Within r2SCAN, tetragonal Au3 Ca2 Ga4 Ni1 (P-4m2, no. 115) is found to have a width of the hyperbolic frequency range of 0.00 eV and an interband ε_2 averaged over 800–2500 nm of 43.
tetragonal Ag1 Au1 Hf4 (P4/mmm, no. 123) was studied in r2SCAN, where its interband ε_2 at 3 eV equals 20 and its interband ε_2 at 5 eV equals 6.7.
Within r2SCAN, monoclinic Ga5 In4 Sn2 (P2/m, no. 10) is found to have a volume of 23.9 Å3/atom.
TaO(AsO4) (P4/n) was studied in r2SCAN, where its electron density-of-states effective mass equals 0.99 m0, its effective density of states in the conduction band at 300 K equals 2.5e+19 cm⁻³, its energy separation to the next conduction band equals 0.51 eV, its hole effective mass m_p* equals 4.0 m0, its density of states effective mass of holes equals 11 m0 and its effective DOS N_v (T = 300 K) equals 8.9e+20 cm⁻³.
Within r2SCAN, rhombohedral Cu2 Ir1 Sr1 (R3m, no. 160) is found to have a density of states at the Fermi level of 0.43 per eV per atom.
hexagonal BaTiS3 (P63/mmc) was studied in r2SCAN, where its heat of formation equals -1.94 eV per atom.
Within r2SCAN, tetragonal Mg1 P2 Rh5 Sc1 (P4/mmm, no. 123) is found to have a volume-normalized absorption cross section of a small nanosphere in water (400–700 nm) of 16 μm²/μm³ and a volume-normalized absorption cross section of a small nanosphere in water (700–1350 nm) of 3.6 μm²/μm³.
Within r2SCAN+rVV10, triclinic C2H4N2O4 (P-1, no. 2) is found to have a 2p-projected electron count per N site in the occupied bands of 2.6 and a DOS-weighted average of E − E_VBM over occupied N 2p states of -5.75 eV.
Within r2SCAN, tetragonal As3 Si1 Ti2 (P-4m2, no. 115) is found to have a CIE L* of 79, a CIE a* of -1, a CIELAB b* (+ yellow, − blue) of 0.00 and a chroma C* of 1.
monoclinic Cr1 Hf2 Na2 S6 (C2/m, no. 12) was studied in r2SCAN, where its modulus of the Cr atomic spin moment with SO coupling equals 3.35 μ_B.
Within HSE06, monoclinic Al2 K1 O6 V1 (C2/c, no. 15) is found to have a computed E_g^dir of 4.64 eV and a computed electronic band gap E_g with SOC included of 4.61 eV.
tetragonal C8H24O4P2S (P42/nmc, no. 137) was studied in r2SCAN+rVV10, where its heat of formation equals -0.41 eV per atom.